First-principles data

With ωB97X-D3(BJ), we obtain for the gas-phase reaction WO(OH)2Cl2 + H2O → WO(OH)3Cl + HCl a r(W–O) for the bond formed in the first product of 1.89 Å, a Mayer bond index for the W-O bond formed in the first product of 1.12, a charge on W in the first product from Hirshfeld population analysis of 0.86 e, a new H–Cl bond length in the second product of 1.28 Å and a MBO(H–Cl) for the new bond in the second product of 0.99.